Within r2SCAN+rVV10, Na2TcCl6 in R-3, No. 148 is found to have a computed bandgap energy of 1.96 eV.
OsAsTe in P21/c, No. 14 was studied in DD-r2SCANH with spin-orbit coupling, where its computed bandgap energy equals 1.64 eV.
Within r2SCAN+rVV10, CsCaP3O9 in Pnma, No. 62 is found to have a computed bandgap energy of 6.01 eV.
Within HSE06, MgAlZrN3 in R3m, No. 160 is found to have a computed bandgap energy of 2.68 eV.
Within HSE06, Li2MgCl4 in Imma is found to have a computed bandgap energy of 6.82 eV.
Within HSE06, WAs2Te2 in P3m1, No. 156 is found to have a computed bandgap energy of 1.12 eV.
Within r2SCANh, ThNH in Pnma is found to have a computed bandgap energy of 3.17 eV.
Within HSE06, Cd2V2O7 in C2/m, No. 12 is found to have a computed bandgap energy of 3.95 eV.
Within an optimally tuned hybrid, K2CO3 in P63/mmc, No. 194 is found to have a computed bandgap energy of 8.04 eV.
Within r2SCAN, La2Fe3Co2Ni12 in R-3m, No. 166 is found to have a computed bandgap energy of 0.00 eV.
Within r2SCAN, SmCd3 in I4/mmm (remark: 4f levels left out) is found to have a computed bandgap energy of 0.00 eV.
Within r2SCAN+rVV10, Na2CaCl4 in P4122, No. 91 (without spin polarization) is found to have a computed bandgap energy of 5.99 eV.
Within r2SCAN, Si3PH6 in I213, No. 199 is found to have a computed bandgap energy of 4.46 eV.
Experimentally, AlAs (cubic, F-43m) has a band gap of 2.16 eV (indirect). Within HSE06, wurtzite AlAs is found to have a computed bandgap energy of 2.40 eV.
Within r2SCAN+rVV10, TiBrClF in P42mc is found to have a computed bandgap energy of 0.51 eV.
Within r2SCAN+rVV10, HoLuS3 in R3c, No. 161 (remark: 4f levels left out) is found to have a computed bandgap energy of 2.84 eV.
Within r2SCAN, Sc2PdSi2 in P4/mbm, No. 127 is found to have a computed bandgap energy of 0.00 eV.
Within r2SCAN, Ca2MgWO6 in I4/m is found to have a computed bandgap energy of 3.68 eV.
KSrFe2O6 in Fm-3m, No. 225 was studied in r2SCAN, where its computed bandgap energy equals 0.00 eV.
Cs2GaAlH4 in P21/m, No. 11 was studied in HSE06, where its computed bandgap energy equals 1.40 eV.
Ba3Cd2O3S2 in R3m, No. 160 (start: r²SCAN) was studied in GW (G0W0@r2SCAN), where its computed bandgap energy equals 3.39 eV.
Within HSE06, HfIrSb in Pnma, No. 62 is found to have a computed bandgap energy of 0.00 eV.
Within HSE06, LiCuO2 in C2/m, No. 12 is found to have a computed bandgap energy of 2.31 eV.
Measurements on PbSe (phase not stated) find a band gap of 0.27 eV (bulk). PbSe in Cmcm, No. 63 was studied in DD-RSH-CAM with spin-orbit coupling, where its computed bandgap energy equals 0.85 eV.
Within HSE06, Cs2La3YCl14 in Cmcm is found to have a computed bandgap energy of 5.43 eV.
Zr5Ir5Bi3Sb2 in Imm2 (start: r²SCAN) was studied in GW (G0W0@r2SCAN), where its computed bandgap energy equals 1.32 eV.
Within r2SCAN, Cs2NiAs2 in P21/c, No. 14 is found to have a computed bandgap energy of 0.00 eV.
Within PBE0, Cs2Pt in P63/mmc is found to have a computed bandgap energy of 3.20 eV.
Within HSE06, Rb2CuCoCl6 in I4/mmm, No. 139 is found to have a computed bandgap energy of 2.25 eV.
Within r2SCANh, LiAsO3 in Fddd, No. 70 is found to have a computed bandgap energy of 5.28 eV.
Th4IrAs3 in P4/nmm, No. 129 was studied in r2SCAN, where its computed bandgap energy equals 0.00 eV.
Within HSE06, Na3BeCl5 in Fm-3m, No. 225 is found to have a computed bandgap energy of 5.62 eV.